Simulation summary

diffusion of the pair of substitutional Si and a vacancy on Al sites along the Σ5 (310)[001] symmetric tilt grain boundary in CsCl-type IrAl by r2SCAN meta-GGA (remark: not checked against measurements) -> energy change on moving the defect from bulk IrAl to the boundary (negative if energetically favourable) -0.25 eV